First-principles data

SOCl2 precursor or reactant on an unpassivated monoclinic HfO2(-111) surface, coverage 0.76 per nm², intact
functional: r²SCAN+rVV10
remark: partly dissociated, with a bond stretched by over 18%; at best metastable, as a reacted form is lower in r2SCAN+rVV10
shortest adsorbate–surface Cl–Hf distance: 2.57 Å
shortest adsorbate–surface O–Hf distance: 2.36 Å
shortest adsorbate–surface S–O distance: 1.57 Å
largest change in S–Cl bond distance upon adsorption: 0.490 Å
largest change in S–O bond distance upon adsorption: 0.029 Å